Simulation summary

Q: What does GGA-PBEsol give for diffusion of the pair of substitutional S and a vacancy on Si sites along the (211) twin boundary in C11b WSi2 (remark: not checked against measurements)?
A: The segregation energy from the same defect in bulk WSi2 (negative if bound) is -1.14 eV.

Task: estimate the GGA-PBEsol result for diffusion of the interstitial B along the coincidence interface of tetragonal WSi2(110) with Ti-terminated TiN(111) (4:9 coincidence cell, rotation angle 0.2°, TiN strained by 1.2% and 0.4%) (remark: the same calculation in r2SCAN missed its lab check; an idealized interface).
Answer: segregation energy from the same defect in bulk WSi2 (negative if bound) -2.13 eV